Simulation summary

Calculations on the bimolecular gas-phase addition step HCl + OsO4 → OsO3(OH)Cl with ωB97M-V//ωB97X-D3(BJ) yield a Eckart tunneling factor at the highest transition state (100 °C) of 2.1, a Eckart tunneling factor at the highest transition state (200 °C) of 1.6, a Eckart tunneling factor at the highest transition state (300 °C) of 1.4 and a Eckart tunneling factor at the highest transition state (400 °C) of 1.3.
Calculations on the gas-phase reaction CH3CH2OH + SiH(NH2)3 → H2 + Si(NH2)3(OCH2CH3) (second reactant: a molecular model of a hydride on nitride; surface modeled: silicon nitride) with ωB97M-V//ωB97X-D3(BJ) yield a Eckart tunneling factor at the highest transition state (100 °C) of 2, a Eckart tunneling factor at the highest transition state (200 °C) of 1.5, a Eckart tunneling factor at the highest transition state (300 °C) of 1.3 and a Eckart tunneling factor at the highest transition state (400 °C) of 1.2.
With ωB97M-V//ωB97X-D3(BJ), we obtain for the gas-phase oxidative addition Pt(CH3)2(cod) + H2 → PtH2(CH3)2(cod) (cod: 1,5-cyclooctadiene) a Eckart tunneling factor at the highest transition state (100 °C) of 1.4, a Eckart tunneling factor at the highest transition state (200 °C) of 1.2, a Eckart tunneling factor at the highest transition state (300 °C) of 1.2 and a Eckart tunneling factor at the highest transition state (400 °C) of 1.1.
With ωB97M-V//ωB97X-D3(BJ), we obtain for the gas-phase oxidative addition of H2 to RuH2(PF3)3 to form RuH4(PF3)3 a Eckart tunneling factor at the highest transition state (100 °C) of 1, a Eckart tunneling factor at the highest transition state (200 °C) of 1, a Eckart tunneling factor at the highest transition state (300 °C) of 1 and a Eckart tunneling factor at the highest transition state (400 °C) of 1.
With ωB97M-V//ωB97X-D3(BJ), we obtain for the gas-phase reaction Al(CH3)3 + cyclo[NHSiH2NHSiH2] → Al(cyclo[NSiH2NHSiH2])(CH3)2 + CH4 (second reactant: a molecular model of a silazane ring of two Si; surface modeled: silicon nitride) a Eckart tunneling factor at the highest transition state (100 °C) of 2.5, a Eckart tunneling factor at the highest transition state (200 °C) of 1.8, a Eckart tunneling factor at the highest transition state (300 °C) of 1.5 and a Eckart tunneling factor at the highest transition state (400 °C) of 1.4.
With ωB97M-V//ωB97X-D3(BJ), we obtain for the ligand-exchange pathway from Rh(CH2CHCH2)(CO)2 + AlH3 to RhH(CO)2 + AlH2(CH2CHCH2) in the gas phase a Eckart tunneling factor at the highest transition state (100 °C) of 1, a Eckart tunneling factor at the highest transition state (200 °C) of 1, a Eckart tunneling factor at the highest transition state (300 °C) of 1 and a Eckart tunneling factor at the highest transition state (400 °C) of 1.
With ωB97M-V//ωB97X-D3(BJ), we obtain for the gas-phase oxidative addition RhCp(CO) + H2O → RhHCp(OH)(CO) a Eckart tunneling factor at the highest transition state (100 °C) of 2.4, a Eckart tunneling factor at the highest transition state (200 °C) of 1.7, a Eckart tunneling factor at the highest transition state (300 °C) of 1.4 and a Eckart tunneling factor at the highest transition state (400 °C) of 1.3.
Calculations on the gas-phase silylation WH2Cp2 + SiH2Cl2 → WH(SiHCl2)Cp2 + H2 with ωB97M-V//ωB97X-D3(BJ) yield a Eckart tunneling factor at the highest transition state (100 °C) of 3.1, a Eckart tunneling factor at the highest transition state (200 °C) of 1.9, a Eckart tunneling factor at the highest transition state (300 °C) of 1.5 and a Eckart tunneling factor at the highest transition state (400 °C) of 1.4.
Calculations on the gas-phase protolysis Cu(Me-amd) + N2H4 → Cu(NH2NH) + HMe-amd (HMe-amd: N,N'-dimethylacetamidine, Me-amd: N,N'-dimethylacetamidinate) with ωB97M-V//ωB97X-D3(BJ) yield a Eckart tunneling factor at the highest transition state (100 °C) of 1, a Eckart tunneling factor at the highest transition state (200 °C) of 1, a Eckart tunneling factor at the highest transition state (300 °C) of 1 and a Eckart tunneling factor at the highest transition state (400 °C) of 1.
With ωB97M-V//ωB97X-D3(BJ), we obtain for the gas-phase oxygen transfer Ir(acac)(CO)2 + N2O → IrO(acac)(CO)2 + N2 (acac: acetylacetonate) a Eckart tunneling factor at the highest transition state (100 °C) of 1.4, a Eckart tunneling factor at the highest transition state (200 °C) of 1.2, a Eckart tunneling factor at the highest transition state (300 °C) of 1.2 and a Eckart tunneling factor at the highest transition state (400 °C) of 1.1.
With ωB97M-V//ωB97X-D3(BJ), we obtain for the reaction AlCl3(g) + SiHCl3(g) → Al(SiCl3)Cl2(g) + HCl(g) a Eckart tunneling factor at the highest transition state (100 °C) of 1.5, a Eckart tunneling factor at the highest transition state (200 °C) of 1.3, a Eckart tunneling factor at the highest transition state (300 °C) of 1.2 and a Eckart tunneling factor at the highest transition state (400 °C) of 1.1.
Calculations on the gas-phase reaction C6H5NH2 + cyclo[NHSiH2NHSiH2] → C6H5NHSiH2NHSiH2NH2 (second reactant: a molecular model of a silazane ring of two Si; surface modeled: silicon nitride) with ωB97M-V//ωB97X-D3(BJ) yield a Eckart tunneling factor at the highest transition state (100 °C) of 2.1, a Eckart tunneling factor at the highest transition state (200 °C) of 1.6, a Eckart tunneling factor at the highest transition state (300 °C) of 1.4 and a Eckart tunneling factor at the highest transition state (400 °C) of 1.2.
With ωB97M-V//ωB97X-D3(BJ), we obtain for the gas-phase protolysis Co(tmeda)Cl2 + HI → Co(tmeda)ClI + HCl (tmeda: tetramethylethylenediamine) a Eckart tunneling factor at the highest transition state (100 °C) of 1.1, a Eckart tunneling factor at the highest transition state (200 °C) of 1.1, a Eckart tunneling factor at the highest transition state (300 °C) of 1 and a Eckart tunneling factor at the highest transition state (400 °C) of 1.
With ωB97M-V//ωB97X-D3(BJ), we obtain for the gas-phase reaction Ga(C2H5)3 + HCOOH → Ga(C2H5)2(HCOO) + C2H6 a Eckart tunneling factor at the highest transition state (100 °C) of 1, a Eckart tunneling factor at the highest transition state (200 °C) of 1, a Eckart tunneling factor at the highest transition state (300 °C) of 1 and a Eckart tunneling factor at the highest transition state (400 °C) of 1.
With ωB97M-V//ωB97X-D3(BJ), we obtain for the gas-phase reaction RhCl3 + HCOOH → Rh(HCOO)Cl2 + HCl a Eckart tunneling factor at the highest transition state (100 °C, singlet path) of 1, a Eckart tunneling factor at the highest transition state (200 °C, singlet path) of 1, a Eckart tunneling factor at the highest transition state (300 °C, singlet path) of 1 and a Eckart tunneling factor at the highest transition state (400 °C, singlet path) of 1.
Calculations on the ligand-exchange pathway from SiH2Cl2 + AlCl3 to SiHCl3 + AlHCl2 in the gas phase with ωB97M-V//ωB97X-D3(BJ) yield a Eckart tunneling factor at the highest transition state (100 °C) of 1, a Eckart tunneling factor at the highest transition state (200 °C) of 1, a Eckart tunneling factor at the highest transition state (300 °C) of 1 and a Eckart tunneling factor at the highest transition state (400 °C) of 1.
With ωB97M-V//ωB97X-D3(BJ), we obtain for the gas-phase reaction CH3CH2SH + SiH(OSiH3)3 → H2 + Si(OSiH3)3(SCH2CH3) (second reactant: a molecular model of a hydride; surface modeled: silica) a Eckart tunneling factor at the highest transition state (100 °C) of 3.9, a Eckart tunneling factor at the highest transition state (200 °C) of 2.1, a Eckart tunneling factor at the highest transition state (300 °C) of 1.6 and a Eckart tunneling factor at the highest transition state (400 °C) of 1.4.
With ωB97M-V//ωB97X-D3(BJ), we obtain for the gas-phase reaction Si(CH3)3(N(CH3)2) + SiH(OSiH3)3 → Si(CH3)3(Si(OSiH3)3) + HN(CH3)2 (second reactant: a molecular model of a hydride; surface modeled: silica) a Eckart tunneling factor at the highest transition state (100 °C) of 1, a Eckart tunneling factor at the highest transition state (200 °C) of 1, a Eckart tunneling factor at the highest transition state (300 °C) of 1 and a Eckart tunneling factor at the highest transition state (400 °C) of 1.
Calculations on the gas-phase abstraction Ir(EtCp)(cod) + OH → Ir(cyclo[C(CH2CH2)CHCHCHCH])(cod) + H2O (cod: 1,5-cyclooctadiene) with ωB97M-V//ωB97X-D3(BJ) yield a Eckart tunneling factor at the highest transition state (100 °C) of 1, a Eckart tunneling factor at the highest transition state (200 °C) of 1, a Eckart tunneling factor at the highest transition state (300 °C) of 1 and a Eckart tunneling factor at the highest transition state (400 °C) of 1.
With ωB97M-V//ωB97X-D3(BJ), we obtain for the gas-phase reaction CH3CH2SH + cyclo[OSiH2OSiH2OSiH2] → CH3CH2SSiH2OSiH2OSiH2OH (second reactant: a molecular model of a siloxane ring of three Si; surface modeled: silica) a Eckart tunneling factor at the highest transition state (100 °C) of 1.1, a Eckart tunneling factor at the highest transition state (200 °C) of 1.1, a Eckart tunneling factor at the highest transition state (300 °C) of 1 and a Eckart tunneling factor at the highest transition state (400 °C) of 1.
Calculations on the ligand-exchange pathway from SiCl4 + BH3 to SiHCl3 + BH2Cl in the gas phase with ωB97M-V//ωB97X-D3(BJ) yield a Eckart tunneling factor at the highest transition state (100 °C) of 1, a Eckart tunneling factor at the highest transition state (200 °C) of 1, a Eckart tunneling factor at the highest transition state (300 °C) of 1 and a Eckart tunneling factor at the highest transition state (400 °C) of 1.
With ωB97M-V//ωB97X-D3(BJ), we obtain for the reaction Ga(CH3)3(g) + SiH4(g) → Ga(SiH3)(CH3)2(g) + CH4(g) a Eckart tunneling factor at the highest transition state (100 °C) of 5, a Eckart tunneling factor at the highest transition state (200 °C) of 2.4, a Eckart tunneling factor at the highest transition state (300 °C) of 1.8 and a Eckart tunneling factor at the highest transition state (400 °C) of 1.5.
With ωB97M-V//ωB97X-D3(BJ), we obtain for Ga(CH3)3 + OH → Ga(CH2)(CH3)2 + H2O (abstraction, gas phase) a Eckart tunneling factor at the highest transition state (100 °C) of 1, a Eckart tunneling factor at the highest transition state (200 °C) of 1, a Eckart tunneling factor at the highest transition state (300 °C) of 1 and a Eckart tunneling factor at the highest transition state (400 °C) of 1.
With ωB97M-V//ωB97X-D3(BJ), we obtain for the gas-phase reaction Hf(CH3O)(MeCp)2(CH3) + SiH3NHSiH3 → Hf(N(SiH3)2)(CH3O)(MeCp)(CH3) + MeCpH (second reactant: a molecular model of an imide bridge; surface modeled: silicon nitride; MeCpH: 1-methylcyclopentadiene) a Eckart tunneling factor at the highest transition state (100 °C) of 3.1, a Eckart tunneling factor at the highest transition state (200 °C) of 1.9, a Eckart tunneling factor at the highest transition state (300 °C) of 1.5 and a Eckart tunneling factor at the highest transition state (400 °C) of 1.4.
Calculations on the gas-phase reaction between SiCl(CH3)3 and atomic H yielding Si(CH3)3 and HCl by abstraction with ωB97M-V//ωB97X-D3(BJ) yield a Eckart tunneling factor at the highest transition state (100 °C) of 1, a Eckart tunneling factor at the highest transition state (200 °C) of 1, a Eckart tunneling factor at the highest transition state (300 °C) of 1 and a Eckart tunneling factor at the highest transition state (400 °C) of 1.
Calculations on the reaction SiCl4(g) + SiH2Cl2(g) → SiHCl2SiCl3(g) + HCl(g) with ωB97M-V//ωB97X-D3(BJ) yield a Eckart tunneling factor at the highest transition state (100 °C) of 2.3, a Eckart tunneling factor at the highest transition state (200 °C) of 1.6, a Eckart tunneling factor at the highest transition state (300 °C) of 1.4 and a Eckart tunneling factor at the highest transition state (400 °C) of 1.3.
Calculations on the gas-phase reaction Mo(CO)5 + HOSiH2OSiH2OH → MoH(OSiH2OSiH2OH)(CO)5 (second reactant: a molecular model of a pair of neighbouring silanols; surface modeled: silica) with ωB97M-V//ωB97X-D3(BJ) yield a Eckart tunneling factor at the highest transition state (100 °C) of 2.8, a Eckart tunneling factor at the highest transition state (200 °C) of 1.9, a Eckart tunneling factor at the highest transition state (300 °C) of 1.5 and a Eckart tunneling factor at the highest transition state (400 °C) of 1.4.
Calculations on the gas-phase reaction Ru(tmm)(CO)2 + Si(CH3)(OSiH3)3 → Ru(Si(OSiH3)3)(CH3)(tmm)(CO)2 (second reactant: a molecular model of a methyl; surface modeled: a low-k organosilicate; tmm: trimethylenemethane) with ωB97M-V//ωB97X-D3(BJ) yield a Eckart tunneling factor at the highest transition state (100 °C) of 1, a Eckart tunneling factor at the highest transition state (200 °C) of 1, a Eckart tunneling factor at the highest transition state (300 °C) of 1 and a Eckart tunneling factor at the highest transition state (400 °C) of 1.
Calculations on the gas-phase protolysis Ti(CH3)Cl3 + HCl → TiCl4 + CH4 with ωB97M-V//ωB97X-D3(BJ) yield a Eckart tunneling factor at the highest transition state (100 °C) of 1.3, a Eckart tunneling factor at the highest transition state (200 °C) of 1.2, a Eckart tunneling factor at the highest transition state (300 °C) of 1.1 and a Eckart tunneling factor at the highest transition state (400 °C) of 1.1.
With ωB97M-V//ωB97X-D3(BJ), we obtain for the gas-phase reaction SiF4 + N2H4 → SiF3NHNH2 + HF a Eckart tunneling factor at the highest transition state (100 °C) of 1.4, a Eckart tunneling factor at the highest transition state (200 °C) of 1.2, a Eckart tunneling factor at the highest transition state (300 °C) of 1.1 and a Eckart tunneling factor at the highest transition state (400 °C) of 1.1.
With ωB97M-V//ωB97X-D3(BJ), we obtain for the gas-phase reaction SiH3N(CH3)2 + HCl → SiH2ClN(CH3)2 + H2 a Eckart tunneling factor at the highest transition state (100 °C) of 1.4, a Eckart tunneling factor at the highest transition state (200 °C) of 1.2, a Eckart tunneling factor at the highest transition state (300 °C) of 1.1 and a Eckart tunneling factor at the highest transition state (400 °C) of 1.1.
With ωB97M-V//ωB97X-D3(BJ), we obtain for the reaction AlH(CH3)2(g) + Si2Cl6(g) → Al(SiCl3)(CH3)2(g) + SiHCl3(g) a Eckart tunneling factor at the highest transition state (100 °C) of 1, a Eckart tunneling factor at the highest transition state (200 °C) of 1, a Eckart tunneling factor at the highest transition state (300 °C) of 1 and a Eckart tunneling factor at the highest transition state (400 °C) of 1.